Computed values

Formula & Symmetry & Theory & Bulk elastic modulus [GPa] & experiment \\
\hline
W$_5$B$_{21}$ & P6$_3$/m & revPBE+D3 & 299 & - \\
scheelite-type CaMoO$_4$ & I4$_1$/a & r²SCANh & 86 & bulk modulus = 81.92 GPa (293 K, adiabatic, Hill average from single-crystal elastic constants) \\